Calculated properties

Task: estimate the HSE06 result for a Si vacancy near the HfSiO₄/Si(001) interface (1.8 Å into the Si from interface 1, the upper (001) face of Si against HfSiO4, at a site bonded to 4 Si, Fermi level at the VBM of Si, against Si) (remark: one site in one model; the defect moves or rebonds away from this site; not converged with the cell's size; not checked against measurements).
Answer: formation energy for a defect charge of -2 4.71 eV

Q: What does r²SCAN+rVV10//rev-vdW-DF2 give for SiH₂Cl on NiSi(111) (Ni/Si termination) precovered by 1-dimethylamino-2-propoxide at 1.9 per nm² (1.54 nm² cell, dmap: 1-dimethylamino-2-propoxide) (remark: the same calculation in rev-vdW-DF2 missed its lab check on clean surfaces; the layer has a lower arrangement that the search missed)?
A: The ΔE_f (vs. SiH₄(g), HCl(g), H₂(g)) is -1.79 eV.

Task: estimate the HSE06 (relaxed in HSE06) result for chlorine incorporated in place of oxygen in an amorphous In-Ga-O network (In-to-Ga ratio of 3 to 1) (at an O site originally bonded to In at 2.15 Å, In at 2.16 Å, In at 2.17 Å, In at 2.21 Å, Fermi level at the conduction band minimum, against ½Cl2 and ½O2) (remark: a learned potential made the glass; not checked against measurements; one site in one model; includes a lasting rearrangement of the glass).
Answer: energy of formation for charge state +1 1.84 eV

Task: estimate the HISS result for N on O's site near the interface of amorphous Al2O3 on amorphous InGaZn4O7 (1.0 Å into the amorphous InGaZn4O7 from interface 1, at a site bonded to 1 Al + 2 Ga + 1 Zn, Fermi level at the VBM of amorphous InGaZn4O7, against N2 molecules and O2 molecules) (remark: one site in one model; includes a wider rearrangement of the stack; not converged with the cell's size; not checked against measurements).
Answer: formation energy for a defect charge of +4 -1.78 eV